With scalar-relativistic CCSD(T), we obtain for an isolated pair of neutral Mn and Zr atoms (lowest electronic state found, relative to the separate atoms) (remark: not checked against measurements; less sure, as one determinant describes the pair poorly) an interatomic potential at 1.3 Å of 17.95 eV, an interatomic potential at 1.4 Å of 9.267 eV, an interatomic potential at 1.5 Å of 4.423 eV, an interatomic potential at 1.6 Å of 2.383 eV and an interatomic potential at 1.8 Å of 0.164 eV.